Calculations on a Te substitutional on C (Te_C) in beta-SiC (in the q = +2 charge state) with DFT (r2SCAN) yield a diagonal element of the isotropic on-site force-constant matrix of Te of 26.2 eV/Å².